Simulation summary

At the HSE06 on r²SCAN geometries level, an O atom (bonded to 2 In and 1 Zn; 3.60 Å from the defect) at an O vacancy (charge 0; the missing O was bonded to 2 In and 2 Zn; nearest metals In at 1.7 Å, Zn at 1.9 Å, In at 2.1 Å, Zn at 2.1 Å and Ga at 3.4 Å) in InGaZnO$_{4}$ (amorphous, low density, 5.24 g/cm³) (remark: such values missed their lab check; a learned potential made the glass) shows a ¹⁷O quadrupole coupling C_Q (eQV_zz/h) of 5.10 MHz.